First-principles data

Ba4Zn6TlSiSn8 (I-42m) was studied in HSE03 (remark: doubtful), where its density of electronic states g(E) within roughly 0.4 eV on either side of the Fermi level equals 0.238 states/eV per atom.
Within DFT-r2SCAN, YTi3N4 (P63/mmc) (at the lattice parameters of YHf3N4) is found to have a density of electronic states g(E) within roughly 0.4 eV on either side of the Fermi level of 0.466 states/eV per atom, a Hill shear modulus of 102.4 GPa, an E_Hill of 241.4 GPa, a stiffness matrix element C11 of 266.1 GPa, a stiffness matrix element C12 of 68.43 GPa and a stiffness matrix element C13 of 36.42 GPa.
ordered InP0.375Sb0.625 (C222) was studied in MS0, where its density of electronic states g(E) within roughly 0.4 eV on either side of the Fermi level equals 0.416 states/eV per atom.
ScHf3C2Te2 (P-3m1) (P-3m1 atomic arrangement with 0% mixed pairs) was studied in DFT-PBEsol, where its density of electronic states g(E) within roughly 0.4 eV on either side of the Fermi level equals 0.285 states/eV per atom and its energy relative to the P3m1 ordering equals 6.715 meV per atom.
La2Cu2O5 (Pbam) ((100) plane strained biaxially by +1.6%, remaining dimensions unchanged) was studied in r2SCAN+SOC, where its density of electronic states g(E) within roughly 0.4 eV on either side of the Fermi level equals 0.238 states/eV per atom.
Within DFT-PBEsol, Cr3Ir13 (Amm2) (remark: doubtful) is found to have a density of electronic states g(E) within roughly 0.4 eV on either side of the Fermi level of 0.953 states/eV per atom and a spin polarization around the Fermi energy of 0.13 %.
Within DFT-PBEsol, Sc2W2BC2 (P1) (+0.8% (001) biaxial strain) is found to have a density of electronic states g(E) within roughly 0.4 eV on either side of the Fermi level of 0.430 states/eV per atom, an energy difference ΔE with respect to the unstrained lattice of 2.097 meV per atom and a mean in-plane stress σ_∥ (positive = tensile) of 3.138 GPa.
Within DFT-r2SCAN, Ba3Ta2O3S4 (P63) is found to have a density of electronic states g(E) within roughly 0.4 eV on either side of the Fermi level of 0.284 states/eV per atom.